PBE+D3(BJ) gives Bi8Te9 (R-3m) (+1.5% strain applied along the [11-20] axis) a strain-induced change in total energy of 1.060 meV per atom and a longitudinal stress in uniaxial tension (+) or compression (−) of 0.675 GPa.

DFT (PBE) predicts that ordered In1.5Ga0.5O3 (R3) (strained +3% in shear between [11-20] and [0001]) has a strain-induced change in total energy of 2.024 meV per atom and a shearing stress of 1.739 GPa.

DFT (PBE) predicts that half-Heusler LiZnP (+1% strain applied along the [001] axis) has a strain-induced change in total energy of 0.499 meV per atom and a longitudinal stress in uniaxial tension (+) or compression (−) of 1.109 GPa.

SevenNet-0 (machine-learned potential) gives cubic BaTiO3 (Pm-3m) (-4.5% biaxial strain in the (110) plane, other dimensions held) a strain-induced change in total energy of 72.79 meV per atom and an average in-plane stress (σ_xx + σ_yy)/2 (tensile > 0) of -22.08 GPa.

MACE-MPA-0 (machine-learned potential) predicts that ordered InP0.5As0.25Sb0.25 (P-4m2) ((001) biaxial strain, ε = +0.75%) has a strain-induced change in total energy of 0.611 meV per atom and an average in-plane stress (σ_xx + σ_yy)/2 (tensile > 0) of 0.440 GPa.

r2SCAN+rVV10 predicts that B2O3 (R-3c) ((0001) in-plane biaxial strain of +3%, no out-of-plane cell relaxation) has a strain-induced change in total energy of 17.54 meV per atom and an average in-plane stress (σ_xx + σ_yy)/2 (tensile > 0) of 9.751 GPa.

CHGNet 0.3.0 (machine-learned potential) gives GaFeO3 (R32) ((11-20) biaxial strain, ε = -2.4%) (remark: not the ground state) a strain-induced change in total energy of 8.103 meV per atom and an average in-plane stress (σ_xx + σ_yy)/2 (tensile > 0) of -5.558 GPa.

r2SCAN+D3(BJ) gives SnGeSe4 (P-3m1) (+1% biaxial strain in the (0001) plane) a strain-induced change in total energy of 2.035 meV per atom and an average in-plane stress (σ_xx + σ_yy)/2 (tensile > 0) of 1.355 GPa.